gas-phase reaction SnCl3(NEtMe) → SnCl3(NHMe) + C2H4; transition-state theory on PBE0-D3(BJ) (remark: not checked against measurements); log10 of the high-pressure-limit unimolecular rate constant k∞ in s⁻¹ at 200 °C: -15.3; log10 of the high-pressure-limit unimolecular rate constant k∞ in s⁻¹ at 300 °C: -10.3; log10 of the high-pressure-limit unimolecular rate constant k∞ in s⁻¹ at 400 °C: -6.7
gas-phase reaction Zr(NMe2)3(NiPr2) → ZrH(NMe2)3 + iPrN=CMe2; transition-state theory on ωB97M(2)//PBE0-D3(BJ) (remark: not checked against measurements; the saddle lies below the separated products); log10 of the high-pressure-limit unimolecular rate constant k∞ in s⁻¹ at 200 °C: -4.6; log10 of the high-pressure-limit unimolecular rate constant k∞ in s⁻¹ at 300 °C: -1.5; log10 of the high-pressure-limit unimolecular rate constant k∞ in s⁻¹ at 400 °C: 0.7
the gas-phase reaction MoO2HF → MoO2 + HF; transition-state theory on CCSD(T)//ωB97M-V (remark: not checked against measurements; the saddle lies below the separated products; a large T1 diagnostic; the products need a change of spin); log10 of the high-pressure-limit unimolecular rate constant k∞ in s⁻¹ at 200 °C: -16.7; log10 of the high-pressure-limit unimolecular rate constant k∞ in s⁻¹ at 300 °C: -11.4; log10 of the high-pressure-limit unimolecular rate constant k∞ in s⁻¹ at 400 °C: -7.6
gas-phase reaction GaH2(OiPr) → GaH2(OH) + propene; transition-state theory on ωB97M(2)//PBE0-D3(BJ) (remark: not checked against measurements); log10 of the high-pressure-limit unimolecular rate constant k∞ in s⁻¹ at 200 °C: -14.9; log10 of the high-pressure-limit unimolecular rate constant k∞ in s⁻¹ at 300 °C: -9.9; log10 of the high-pressure-limit unimolecular rate constant k∞ in s⁻¹ at 400 °C: -6.3
the gas-phase reaction AsH2(vinyl) → AsH3 + C2H2; transition-state theory on ωB97M(2)//PBE0-D3(BJ) (remark: not checked against measurements); log10 of the high-pressure-limit unimolecular rate constant k∞ in s⁻¹ at 200 °C: -27.5; log10 of the high-pressure-limit unimolecular rate constant k∞ in s⁻¹ at 300 °C: -20.4; log10 of the high-pressure-limit unimolecular rate constant k∞ in s⁻¹ at 400 °C: -15.4
gas-phase reaction HfCl3(NHEt) → HfCl3(NH2) + C2H4; transition-state theory on r2SCAN-D4//PBE0-D3(BJ) (remark: not checked against measurements); log10 of the high-pressure-limit unimolecular rate constant k∞ in s⁻¹ at 200 °C: -18.4; log10 of the high-pressure-limit unimolecular rate constant k∞ in s⁻¹ at 300 °C: -12.8; log10 of the high-pressure-limit unimolecular rate constant k∞ in s⁻¹ at 400 °C: -8.8
gas-phase reaction Ti(NMe2)3(NEt2) → TiH(NMe2)3 + EtN=CHMe; transition-state theory on ωB97M-V//PBE0-D3(BJ) (remark: not checked against measurements); log10 of the high-pressure-limit unimolecular rate constant k∞ in s⁻¹ at 200 °C: -7.3; log10 of the high-pressure-limit unimolecular rate constant k∞ in s⁻¹ at 300 °C: -3.8; log10 of the high-pressure-limit unimolecular rate constant k∞ in s⁻¹ at 400 °C: -1.2
gas-phase reaction Ti(NMe2)3(OtBu) → Ti(NMe2)3(OH) + Me2C=CH2; transition-state theory on PBE0-D3(BJ)//ωB97M-V (remark: not checked against measurements); log10 of the high-pressure-limit unimolecular rate constant k∞ in s⁻¹ at 200 °C: -13.4; log10 of the high-pressure-limit unimolecular rate constant k∞ in s⁻¹ at 300 °C: -8.7; log10 of the high-pressure-limit unimolecular rate constant k∞ in s⁻¹ at 400 °C: -5.3
gas-phase reaction SnMe3(OiPr) → SnMe3(OH) + propene; transition-state theory on ωB97M-V//PBE0-D3(BJ) (remark: not checked against measurements); log10 of the high-pressure-limit unimolecular rate constant k∞ in s⁻¹ at 200 °C: -14.7; log10 of the high-pressure-limit unimolecular rate constant k∞ in s⁻¹ at 300 °C: -9.7; log10 of the high-pressure-limit unimolecular rate constant k∞ in s⁻¹ at 400 °C: -6.2
the gas-phase reaction Ca(NEt2)2 → CaH(NEt2) + EtN=CHMe; transition-state theory on ωB97M-V//PBE0-D3(BJ) (remark: not checked against measurements; the saddle lies below the separated products); log10 of the high-pressure-limit unimolecular rate constant k∞ in s⁻¹ at 200 °C: 3.3; log10 of the high-pressure-limit unimolecular rate constant k∞ in s⁻¹ at 300 °C: 5.5; log10 of the high-pressure-limit unimolecular rate constant k∞ in s⁻¹ at 400 °C: 6.7
gas-phase reaction Si(tBu)(OMe)3 → SiH(OMe)3 + Me2C=CH2; transition-state theory on CCSD(T)//PBE0-D3(BJ) (remark: not checked against measurements); log10 of the high-pressure-limit unimolecular rate constant k∞ in s⁻¹ at 200 °C: -26.0; log10 of the high-pressure-limit unimolecular rate constant k∞ in s⁻¹ at 300 °C: -19.3; log10 of the high-pressure-limit unimolecular rate constant k∞ in s⁻¹ at 400 °C: -14.5
gas-phase reaction InMe2(OtBu) → InMe2(OH) + Me2C=CH2; transition-state theory on ωB97M-V//PBE0-D3(BJ) (remark: not checked against measurements); log10 of the high-pressure-limit unimolecular rate constant k∞ in s⁻¹ at 200 °C: -14.0; log10 of the high-pressure-limit unimolecular rate constant k∞ in s⁻¹ at 300 °C: -9.1; log10 of the high-pressure-limit unimolecular rate constant k∞ in s⁻¹ at 400 °C: -5.7
gas-phase reaction In(NEtMe)3 → In(NHMe)(NEtMe)2 + C2H4; transition-state theory on ωB97M(2)//PBE0-D3(BJ) (remark: not checked against measurements); log10 of the high-pressure-limit unimolecular rate constant k∞ in s⁻¹ at 200 °C: -15.7; log10 of the high-pressure-limit unimolecular rate constant k∞ in s⁻¹ at 300 °C: -10.6; log10 of the high-pressure-limit unimolecular rate constant k∞ in s⁻¹ at 400 °C: -7.1
gas-phase reaction GeH3(iBu) → GeH4 + Me2C=CH2; transition-state theory on PBE0-D3(BJ) (remark: not checked against measurements); log10 of the high-pressure-limit unimolecular rate constant k∞ in s⁻¹ at 200 °C: -26.7; log10 of the high-pressure-limit unimolecular rate constant k∞ in s⁻¹ at 300 °C: -19.7; log10 of the high-pressure-limit unimolecular rate constant k∞ in s⁻¹ at 400 °C: -14.8
gas-phase reaction InH2(NEtMe) → InH2(NHMe) + C2H4; transition-state theory on r2SCAN-D4//PBE0-D3(BJ) (remark: not checked against measurements); log10 of the high-pressure-limit unimolecular rate constant k∞ in s⁻¹ at 200 °C: -14.9; log10 of the high-pressure-limit unimolecular rate constant k∞ in s⁻¹ at 300 °C: -9.9; log10 of the high-pressure-limit unimolecular rate constant k∞ in s⁻¹ at 400 °C: -6.4
gas-phase reaction Ti(MeCp)(OtBu)3 → Ti(MeCp)(OH)(OtBu)2 + Me2C=CH2; transition-state theory on PBE0-D3(BJ) (remark: not checked against measurements); log10 of the high-pressure-limit unimolecular rate constant k∞ in s⁻¹ at 200 °C: -11.7; log10 of the high-pressure-limit unimolecular rate constant k∞ in s⁻¹ at 300 °C: -7.2; log10 of the high-pressure-limit unimolecular rate constant k∞ in s⁻¹ at 400 °C: -4.1
gas-phase reaction B(NHtBu)3 → B(NH2)(NHtBu)2 + Me2C=CH2; transition-state theory on r2SCAN-D4//PBE0-D3(BJ) (remark: not checked against measurements); log10 of the high-pressure-limit unimolecular rate constant k∞ in s⁻¹ at 200 °C: -17.5; log10 of the high-pressure-limit unimolecular rate constant k∞ in s⁻¹ at 300 °C: -12.1; log10 of the high-pressure-limit unimolecular rate constant k∞ in s⁻¹ at 400 °C: -8.4
gas-phase reaction SiMe3(NEt2) → SiHMe3 + EtN=CHMe; transition-state theory on r2SCAN-D4//PBE0-D3(BJ) (remark: not checked against measurements); log10 of the high-pressure-limit unimolecular rate constant k∞ in s⁻¹ at 200 °C: -22.5; log10 of the high-pressure-limit unimolecular rate constant k∞ in s⁻¹ at 300 °C: -16.3; log10 of the high-pressure-limit unimolecular rate constant k∞ in s⁻¹ at 400 °C: -11.9
gas-phase reaction BiH2(NiPr2) → BiH + HNiPr2; transition-state theory on CCSD(T)//PBE0-D3(BJ) (remark: not checked against measurements; the products need a change of spin); log10 of the high-pressure-limit unimolecular rate constant k∞ in s⁻¹ at 200 °C: -0.7; log10 of the high-pressure-limit unimolecular rate constant k∞ in s⁻¹ at 300 °C: 1.7; log10 of the high-pressure-limit unimolecular rate constant k∞ in s⁻¹ at 400 °C: 3.4
the gas-phase reaction SbH2(NH2) → SbH + NH3; transition-state theory on r2SCAN-D4//PBE0-D3(BJ) (remark: not checked against measurements; the products need a change of spin); log10 of the high-pressure-limit unimolecular rate constant k∞ in s⁻¹ at 200 °C: -6.4; log10 of the high-pressure-limit unimolecular rate constant k∞ in s⁻¹ at 300 °C: -3.0; log10 of the high-pressure-limit unimolecular rate constant k∞ in s⁻¹ at 400 °C: -0.5
gas-phase reaction SiH3(tBu) → SiH2 + isobutane; transition-state theory on CCSD(T)//PBE0-D3(BJ) (remark: not checked against measurements); log10 of the high-pressure-limit unimolecular rate constant k∞ in s⁻¹ at 200 °C: -17.3; log10 of the high-pressure-limit unimolecular rate constant k∞ in s⁻¹ at 300 °C: -11.8; log10 of the high-pressure-limit unimolecular rate constant k∞ in s⁻¹ at 400 °C: -8.0
the gas-phase reaction Si3H8 → Si(SiH3)2 + H2; transition-state theory on PBE0-D3(BJ) (remark: not checked against measurements; the saddle lies below the separated products); log10 of the high-pressure-limit unimolecular rate constant k∞ in s⁻¹ at 200 °C: -8.9; log10 of the high-pressure-limit unimolecular rate constant k∞ in s⁻¹ at 300 °C: -4.3; log10 of the high-pressure-limit unimolecular rate constant k∞ in s⁻¹ at 400 °C: -1.4
gas-phase reaction ZnMe(NHtBu) → ZnMe(NH2) + Me2C=CH2; transition-state theory on r2SCAN-D4//PBE0-D3(BJ) (remark: not checked against measurements); log10 of the high-pressure-limit unimolecular rate constant k∞ in s⁻¹ at 200 °C: -15.2; log10 of the high-pressure-limit unimolecular rate constant k∞ in s⁻¹ at 300 °C: -10.2; log10 of the high-pressure-limit unimolecular rate constant k∞ in s⁻¹ at 400 °C: -6.7
gas-phase reaction Ge(OtBu)4 → Ge(OH)(OtBu)3 + Me2C=CH2; transition-state theory on ωB97M-V//PBE0-D3(BJ) (remark: not checked against measurements); log10 of the high-pressure-limit unimolecular rate constant k∞ in s⁻¹ at 200 °C: -11.1; log10 of the high-pressure-limit unimolecular rate constant k∞ in s⁻¹ at 300 °C: -6.7; log10 of the high-pressure-limit unimolecular rate constant k∞ in s⁻¹ at 400 °C: -3.5